compound	theory	valence band offset (first layer relative to the second layer) [eV]	calculated band gap Eg of the first layer [eV]	calculated band gap Eg of the second layer [eV]
BiAlO₃/SrTiO₃ heterostructure on a (001) NdGaO₃ substrate	a dielectric-dependent hybrid+SOC	0.273	2.88	3.52